Mg3CdO2S2 [C2]
functional: DFT-LDA
orientationally averaged electronic relative permittivity ε_r,∞: 4.596
n_avg (long-wavelength limit, mean over directions): 2.144

MgCd2HgS4 [I-42m], +1% biaxial strain in the (001) plane, other dimensions held
functional: DFT (PBEsol)
remark: doubtful
orientationally averaged electronic relative permittivity ε_r,∞: 6.345
n_avg (long-wavelength limit, mean over directions): 2.519

PTaO4 [Amm2]
functional: DFT (PBEsol)
remark: doubtful
orientationally averaged electronic relative permittivity ε_r,∞: 4.165
n_avg (long-wavelength limit, mean over directions): 2.041

CsPbRbS4Zn2 [Cm]
functional: DFT (PBEsol)
orientationally averaged electronic relative permittivity ε_r,∞: 5.724
n_avg (long-wavelength limit, mean over directions): 2.392

Au2Na2Te4Th [C2/m]
functional: DFT (PBEsol)
remark: doubtful
orientationally averaged electronic relative permittivity ε_r,∞: 10.07
n_avg (long-wavelength limit, mean over directions): 3.174

InO3Sc [Imma]
functional: DFT (PBEsol)
orientationally averaged electronic relative permittivity ε_r,∞: 5.236
n_avg (long-wavelength limit, mean over directions): 2.288
lowest optical phonon frequency at Γ (imaginary shown as negative): -34.71 cm-1

AlGaMg3S6 [R3m]
functional: r2SCAN+D4
remark: doubtful
orientationally averaged electronic relative permittivity ε_r,∞: 5.323
n_avg (long-wavelength limit, mean over directions): 2.307

MgS2 [Pa-3]
functional: DFT (PBEsol)
orientationally averaged electronic relative permittivity ε_r,∞: 5.950
n_avg (long-wavelength limit, mean over directions): 2.439
n_e − n_o: 0.000

Zn3In2O6 [R3m]
functional: DFT (PBEsol)
remark: doubtful
orientationally averaged electronic relative permittivity ε_r,∞: 5.367
n_avg (long-wavelength limit, mean over directions): 2.317

ordered Cs2Te0.5Se0.5S2 [Cm]
functional: r2SCAN+D3(BJ)-ATM
orientationally averaged electronic relative permittivity ε_r,∞: 4.245
n_avg (long-wavelength limit, mean over directions): 2.060

H4S2Sc4SeTe [C2/m]
functional: r2SCAN meta-GGA
remark: doubtful
orientationally averaged electronic relative permittivity ε_r,∞: 11.08
n_avg (long-wavelength limit, mean over directions): 3.328

Ag2SrTe2 [P-3m1]
functional: DFT-LDA
remark: doubtful
orientationally averaged electronic relative permittivity ε_r,∞: 10.07
n_avg (long-wavelength limit, mean over directions): 3.174